DFT results

SiMe3Cl adsorbed on fluorinated anatase TiO2(001), with 4.7 terminal F per nm², coverage 0.78 per nm², reacted: split into SiC3H9 (on F) and Cl (on Ti), 1 Si-Cl bond opened / HSE06-D3//r²SCAN+rVV10 (remark: not checked against measurements; the real surface's reconstruction is left out; other products may be lower) / reaction energy for chemisorption from the gas, with reaction at the surface (negative = exothermic): -0.95 eV
atomic N adsorbed on AlN(10-10), with one NH2 on each top Al and one H on each top N, coverage 1.08 per nm², reacted: N2H2 (with NH2 from the surface, on Al) / HSE06-D3//r²SCAN+rVV10 (remark: not checked against measurements; other products may be lower) / reaction energy for chemisorption from the gas, with reaction at the surface (negative = exothermic): -2.59 eV
atomic N adsorbed on GaN(0001), with H on three in four of the top Ga atoms, coverage 0.95 per nm², reacted: NH2 (with H2 from the surface, on Ga) / HSE06-D3//r²SCAN+rVV10 (remark: not checked against measurements; the slab has an unscreened polarization field; other products may be lower) / reaction energy for chemisorption from the gas, with reaction at the surface (negative = exothermic): -4.96 eV
CF2 adsorbed on Si(111), with one F on each top Si atom, coverage 0.87 per nm², reacted: CF3 (with F from the surface, on Si) / r²SCAN+rVV10 (remark: not checked against measurements; an idealized termination; other products may be lower) / reaction energy for chemisorption from the gas, with reaction at the surface (negative = exothermic): -1.41 eV
CF₂ adsorbed on Pt(111)-(2×2)-O with 0.25 ML O in fcc hollows, coverage 0.94 per nm², reacted: COF2 (with O from the surface, unbound) / vdW-DF2 (remark: not checked against measurements; other products may be lower) / reaction energy for chemisorption from the gas, with reaction at the surface (negative = exothermic): -3.02 eV
ZnEt2 adsorbed on Ge(111), with one Cl on each top Ge atom, coverage 0.80 per nm², reacted: split into ZnC2H5Cl (with Cl from the surface, unbound) and C2H5 (on Ge), 1 Zn-C bond opened / RPBE-D3//r²SCAN+rVV10 (remark: not checked against measurements; other products may be lower) / reaction energy for chemisorption from the gas, with reaction at the surface (negative = exothermic): -1.32 eV
XeF₂ on bare hex-La₂O₃(0001), coverage 0.83 per nm², reacted: split into Xe (on La) and 2 × F (on La), 2 Xe-F bonds opened / HSE06-D3//r²SCAN+rVV10 (remark: not checked against measurements; other products may be lower) / reaction energy for chemisorption from the gas, with reaction at the surface (negative = exothermic): -4.56 eV
HBr on clean RuO₂(110), coverage 0.85 per nm², reacted: split into Br (on Ru) and H (on O), 1 Br-H bond opened / r²SCAN+rVV10 (remark: this method missed its lab check; the slab's magnetism is unchecked; the slab's magnetism is probably much exaggerated) / reaction energy for chemisorption from the gas, with reaction at the surface (negative = exothermic): -2.36 eV
trisilylamine adsorbed on bare bixbyite Y2O3(111), coverage 0.52 per nm², reacted: split into Si2NH6 (on Y) and SiH3 (on O), 1 Si-N bond opened / r²SCAN+rVV10 (remark: not checked against measurements; other products may be lower) / reaction energy for chemisorption from the gas, with reaction at the surface (negative = exothermic): -2.72 eV
B₂H₆ on the (111) face of fluorinated bixbyite In₂O₃ with 3.4 bridging F/nm², coverage 0.56 per nm², reacted: split into B2H5 (on O) and H (on O), 1 B-H bond opened / r²SCAN+rVV10 (remark: not checked against measurements; electrons probably enter the slab's conduction band, so it's sensitive to the cell and method; other products may be lower) / reaction energy for chemisorption from the gas, with reaction at the surface (negative = exothermic): -1.17 eV
SiMe3Cl adsorbed on hydroxylated monoclinic ZrO2(001), with 7.5 bridging OH per nm², coverage 0.93 per nm², reacted: split into SiC3H9 (on O) and Cl (on Zr), 1 Si-Cl bond opened / r²SCAN+rVV10 (remark: not checked against measurements; other products may be lower) / reaction energy for chemisorption from the gas, with reaction at the surface (negative = exothermic): -1.33 eV
Cl2 adsorbed on bare GaAs(110), coverage 0.74 per nm², reacted: split into Cl (on As) and Cl (on Ga), 1 Cl-Cl bond opened / r²SCAN+rVV10 (remark: this method missed its lab check; other products may be lower) / reaction energy for chemisorption from the gas, with reaction at the surface (negative = exothermic): -3.39 eV
Si₂H₆ adsorbed on the clean β-Si₃N₄(0001) surface, coverage 0.67 per nm², reacted: split into SiH2 (on N and Si), H (on Si) and SiH3 (on N and Si), 1 Si-H and 1 Si-Si bonds opened / RPBE-D3//r²SCAN+rVV10 (remark: not checked against measurements; the surface is metastable, as it has a lower form; other products may be lower) / reaction energy for chemisorption from the gas, with reaction at the surface (negative = exothermic): -6.09 eV
H₂O₂ adsorption complex on clean Cu(100), coverage 0.99 per nm², reacted: split into 2 × OH (on Cu), 1 O-O bond opened / vdW-DF2 (remark: the same calculation in r2SCAN+rVV10 missed its lab check; other products may be lower) / reaction energy for chemisorption from the gas, with reaction at the surface (negative = exothermic): -3.67 eV
ClF3 adsorbed on bare wurtzite ZnO(10-10), coverage 0.75 per nm², reacted: split into F2Cl (on O and Zn) and F (on Zn), 1 Cl-F bond opened / HSE06-D3//r²SCAN+rVV10 (remark: not checked against measurements; other products may be lower) / reaction energy for chemisorption from the gas, with reaction at the surface (negative = exothermic): -2.84 eV
NH₂ on Si-H-terminated α-cristobalite SiO₂(101) (4.9 Si-H per nm²), coverage 0.61 per nm², reacted: its N on 1 Si, H came loose from the slab, and in the surface 1 Si-H bond opened / HSE06-D3//r²SCAN+rVV10 (remark: not checked against measurements; other products may be lower) / reaction energy for chemisorption from the gas, with reaction at the surface (negative = exothermic): -0.92 eV
ZrCp(NMe2)3 adsorbed on Si0.5Ge0.5(100), with OH on each dimer's Si and H on its Ge, on alternate sides of the row, coverage 0.82 per nm², reacted: ZrC11H24N3 (with H from the surface, on O) / HSE06-D3//r²SCAN+rVV10 (remark: not checked against measurements; one random arrangement of the alloy; other products may be lower) / reaction energy for chemisorption from the gas, with reaction at the surface (negative = exothermic): -2.29 eV
W(NtBu)2(NMe2)2 adsorbed on bare TiN(111), ending in Ti, coverage 0.68 per nm², reacted: split into WC10H24N3 (on Ti), C2H5N (on Ti) and H (on Ti), 1 W-N and 1 C-H bonds opened / r²SCAN+rVV10 (remark: this method missed its lab check; the slab's magnetism is unchecked; the slab's magnetism is probably much exaggerated; other products may be lower) / reaction energy for chemisorption from the gas, with reaction at the surface (negative = exothermic): -7.78 eV
PH3 adsorbed on bare Nb(110), coverage 0.81 per nm², reacted: split into P (on Nb) and 3 × H (on Nb), 3 P-H bonds opened / rev-vdW-DF2 (remark: the same calculation in r2SCAN+rVV10 missed its lab check; other products may be lower) / reaction energy for chemisorption from the gas, with reaction at the surface (negative = exothermic): -4.32 eV
B2H6 adsorbed on bare Cu2O(111), coverage 0.81 per nm², reacted: 1 of its B on 1 Cu, 1 of its B on 1 O, 2 of its H on 1 Cu, rearranged, and in the adsorbate 1 B-H bond opened / HSE06-D3//r²SCAN+rVV10 (remark: not checked against measurements; other products may be lower) / reaction energy for chemisorption from the gas, with reaction at the surface (negative = exothermic): -1.72 eV
SiH2(NHtBu)2 adsorbed on hydroxylated rutile SnO2(110), with 4.7 terminal OH and 4.7 bridging OH per nm², coverage 0.58 per nm², reacted: its Si on 1 O, rearranged, and in the adsorbate 1 Si-H bond opened and 1 N-H bond formed, and in the surface 1 O-H bond opened and 1 O-H bond formed / RPBE-D3//r²SCAN+rVV10 (remark: not checked against measurements; electrons probably enter the slab's conduction band, so it's sensitive to the cell and method; depends on the slab's thickness; other products may be lower) / reaction energy for chemisorption from the gas, with reaction at the surface (negative = exothermic): -2.49 eV
OH on a free-standing MoSe₂ monolayer, coverage 0.66 per nm², reacted: split into O (on Mo) and SeH (with Se from the surface, unbound), 1 O-H bond opened / r²SCAN+rVV10 (remark: not checked against measurements; other products may be lower) / reaction energy for chemisorption from the gas, with reaction at the surface (negative = exothermic): -0.80 eV
O2 adsorbed on bare GaP(110), coverage 0.80 per nm², reacted: split into 2 × O (on Ga and P), 1 O-O bond opened / HSE06-D3//r²SCAN+rVV10 (remark: the same calculation in r2SCAN+rVV10 missed its lab check; other products may be lower) / reaction energy for chemisorption from the gas, with reaction at the surface (negative = exothermic): -4.62 eV
acetic acid adsorbed on amorphous Ta2O5 with 4.7 OH per nm², coverage 0.79 per nm², reacted: split into C2H3O2 (on Ta) and H (on O), 1 O-H bond opened / rev-vdW-DF2//r²SCAN+rVV10 (remark: not checked against measurements; one small patch, and a learned potential made the glass; the surface is metastable, as it has a lower form; other products may be lower) / reaction energy for chemisorption from the gas, with reaction at the surface (negative = exothermic): -1.35 eV